We ran HSE on V2Al (space group Cmcm) and found that its atomic volume is 14 Å^3/atom.